Calculated properties

crystal & space group & system & method & ¹³C Fermi contact term a [MHz] & anisotropic ¹³C HFC A_aniso (A∥ = A_iso + 2A_aniso) [MHz] & N↑ − N↓ in the atom's Voronoi cell [electrons] \\
\hline
4H-silicon carbide & P63mc & Cl–N defect pair (Cl_C–N_C), 4H polytype, charge +1, spin 1/2, on the hexagonal site of C and the hexagonal site of C, about C1 symmetry, nucleus: C with 4 Si at 1.83 to 1.91 Å, 1.83 Å from the atom with the most spin & DD-PBE0 on HSE06 geometries & 30.3 & 1.58 & 0.029 \\
cubic diamond (carbon) & - & N–O defect pair (N_C–O_C), charge 0, spin 1/2, about Cs symmetry, nucleus: C with 4 C at 1.47 to 1.55 Å, 1.47 Å from the atom with the most spin, mean of 2 alike & PBEsol on HSE06 geometries & -21.2 & 1.20 & 0.005 \\